{"formula": "YAgS2", "sg": "P2/m, No. 10", "xc": "GGA-PBEsol", "hole eff. mass (directional harmonic avg.) [m₀]": 0.413, "VRH shear modulus G [GPa]": 23.00, "E_VRH [GPa]": 61.40, "VRH Poisson's ratio": 0.335, "aggregate compressional wave velocity V_P [km/s]": 4.368, "isotropic aggregate V_S [km/s]": 2.176}
{"formula": "B2NP", "sg": "Pmn21, No. 31", "xc": "HSE", "hole eff. mass (directional harmonic avg.) [m₀]": 0.346, "VRH shear modulus G [GPa]": 219.7, "E_VRH [GPa]": 503.6, "VRH Poisson's ratio": 0.146, "empirically predicted hardness H_V [GPa]": 33.17, "aggregate compressional wave velocity V_P [km/s]": 12.80}
{"formula": "Li3Y2ScS3Te3", "sg": "P31m, No. 157", "xc": "HLE16", "hole eff. mass (directional harmonic avg.) [m₀]": 0.508}
{"formula": "Li4SrSb2", "sg": "R-3m, No. 166", "xc": "r2SCAN+rVV10", "hole eff. mass (directional harmonic avg.) [m₀]": 0.320}
{"formula": "Cd5ZnSeS3Te2", "sg": "Cm, No. 8", "xc": "rev-vdW-DF2", "remark": "doubtful: the gap is so narrow that the bands may be inverted", "hole eff. mass (directional harmonic avg.) [m₀]": 0.157}
{"formula": "K3Nb2BiO9", "sg": "P-3m1, No. 164", "xc": "LAK", "remark": "doubtful", "hole eff. mass (directional harmonic avg.) [m₀]": 1.453}
{"formula": "RbCsS", "sg": "F-43m, No. 216", "xc": "LDA", "hole eff. mass (directional harmonic avg.) [m₀]": 1.808}
{"formula": "MgGeS2", "sg": "R-3m, No. 166", "xc": "r2SCAN-L", "hole eff. mass (directional harmonic avg.) [m₀]": 0.516}
{"formula": "SrInAlSe4", "sg": "P4/nbm", "xc": "GGA-PBEsol", "hole eff. mass (directional harmonic avg.) [m₀]": 0.792, "VRH shear modulus G [GPa]": 17.49, "E_VRH [GPa]": 44.27, "C11 [GPa]": 50.54, "C12 [GPa]": 18.61, "C13 [GPa]": 16.23}
{"formula": "ordered Mg0.25Cd0.75S0.5Se0.5", "sg": "R3m, No. 160", "xc": "LDA", "hole eff. mass (directional harmonic avg.) [m₀]": 0.240}
{"formula": "BAl4As4Sb", "sg": "I-4m2, No. 119", "xc": "MS-PBEl", "hole eff. mass (directional harmonic avg.) [m₀]": 0.383}
{"formula": "IrSF", "sg": "P3m1, No. 156", "xc": "optPBE-vdW", "hole eff. mass (directional harmonic avg.) [m₀]": 1.264, "VRH shear modulus G [GPa]": 31.31, "E_VRH [GPa]": 78.36, "C11 [GPa]": 184.9, "C12 [GPa]": 54.76}
{"formula": "CaTa2O6", "sg": "C2/m, No. 12", "xc": "r2SCAN+D3(BJ)-ATM", "remark": "doubtful", "hole eff. mass (directional harmonic avg.) [m₀]": 1.415}
{"formula": "ordered SrTe0.75S0.25", "sg": "Pm-3m, No. 221", "xc": "vdW-DF3-opt1", "hole eff. mass (directional harmonic avg.) [m₀]": 0.358, "VRH shear modulus G [GPa]": 25.08, "E_VRH [GPa]": 62.24, "frequency of the highest optical mode at Γ in the computed cell [cm-1]": 149.5, "ΔE_mix vs. Fm-3m SrS and Fm-3m SrTe [meV/atom]": 68.17, "VRH Poisson's ratio": 0.241}
{"formula": "Sr2AuP", "sg": "Fm-3m, No. 225", "xc": "rMS-RPBEl", "hole eff. mass (directional harmonic avg.) [m₀]": 0.186}
{"formula": "Na2PdS2", "sg": "Cmc21", "xc": "GGA-PBEsol", "hole eff. mass (directional harmonic avg.) [m₀]": 1.690, "VRH shear modulus G [GPa]": 16.43, "E_VRH [GPa]": 43.58, "VRH Poisson's ratio": 0.326, "aggregate compressional wave velocity V_P [km/s]": 4.180}
{"formula": "Ba6SnS8", "sg": "Fm-3m, No. 225", "xc": "r²SCAN", "hole eff. mass (directional harmonic avg.) [m₀]": 0.863}
{"formula": "In3GaSb4Se4", "sg": "Cm", "xc": "LDA", "hole eff. mass (directional harmonic avg.) [m₀]": 0.700, "ΔE_mix vs. Pm InSbSe and Pm GaSbSe [meV/atom]": 6.026}
{"formula": "SnPb5Te6", "sg": "P-31m", "xc": "LAK", "remark": "doubtful: the gap is so narrow that the bands may be inverted", "hole eff. mass (directional harmonic avg.) [m₀]": 0.162}
{"formula": "Sr2ScBiO6", "sg": "R-3, No. 148", "xc": "GGA-PBEsol", "remark": "doubtful", "hole eff. mass (directional harmonic avg.) [m₀]": 2.650}
{"formula": "BaSrLu2Se6", "sg": "Cm", "xc": "r²SCAN", "hole eff. mass (directional harmonic avg.) [m₀]": 0.759}
{"formula": "NaCd2InBr6", "sg": "R3", "xc": "GGA-PBEsol", "hole eff. mass (directional harmonic avg.) [m₀]": 1.981, "VRH shear modulus G [GPa]": 6.71, "E_VRH [GPa]": 18.65, "C11 [GPa]": 39.87, "C12 [GPa]": 28.21, "C13 [GPa]": 22.16}
{"formula": "Pb2Zn2Se3Te", "sg": "Cm", "xc": "GGA-PBEsol", "hole eff. mass (directional harmonic avg.) [m₀]": 0.684}
{"formula": "Al6PAs4Sb", "sg": "P3m1", "xc": "r²SCAN", "hole eff. mass (directional harmonic avg.) [m₀]": 0.298}
{"formula": "MgBeGe2P4", "sg": "I-4, No. 82", "xc": "r²SCAN", "hole eff. mass (directional harmonic avg.) [m₀]": 0.319}
{"formula": "Sc3In2AlN6", "sg": "P-3m1, No. 164", "xc": "GGA-PBEsol", "hole eff. mass (directional harmonic avg.) [m₀]": 0.632, "VRH shear modulus G [GPa]": 117.5, "E_VRH [GPa]": 296.4, "C11 [GPa]": 396.6, "C12 [GPa]": 129.9}
{"formula": "ordered PbSe0.2Te0.8", "sg": "C2/m, No. 12", "xc": "GGA-PBEsol", "remark": "doubtful", "hole eff. mass (directional harmonic avg.) [m₀]": 0.107}
{"formula": "SrBaZnN2", "sg": "I4mm, No. 107", "xc": "r²SCAN", "hole eff. mass (directional harmonic avg.) [m₀]": 0.738}
{"formula": "CsNaTeBr4Cl2", "sg": "C2", "xc": "HSE12", "remark": "doubtful", "hole eff. mass (directional harmonic avg.) [m₀]": 4.965}
{"formula": "CaAg2TiS4", "sg": "I-4, No. 82", "xc": "GGA-PBEsol", "hole eff. mass (directional harmonic avg.) [m₀]": 1.180, "VRH shear modulus G [GPa]": 5.50, "E_VRH [GPa]": 16.00, "C11 [GPa]": 66.60, "C12 [GPa]": 51.91}
{"formula": "ordered ZnS0.8Te0.2", "sg": "R3m, No. 160", "xc": "r²SCAN", "hole eff. mass (directional harmonic avg.) [m₀]": 0.321}
{"formula": "ordered Li0.5K0.5AlS2", "sg": "I-4, No. 82", "xc": "vdW-DF-cx", "hole eff. mass (directional harmonic avg.) [m₀]": 2.041}